Simulation summary

tetragonal ordered AlP0.4Sb0.6 (space group I-4m2, no. 119), Si_P, 1 in 10 by r2SCAN meta-GGA → a-axis length 4.166 Å, lattice parameter c 29.61 Å, mean distance between the dopant and its 4 nearest neighbours 2.472 Å, change in average atomic volume 0.458 %
BaAl2Po4 (space group I422) by r2SCAN meta-GGA → a-axis length 8.854 Å, lattice parameter c 6.895 Å, density ρ 6.312 g/cm3, mean nearest-neighbour distance 2.874 Å, mean interatomic distance between aluminum and its 4 nearest neighbouring atoms 2.735 Å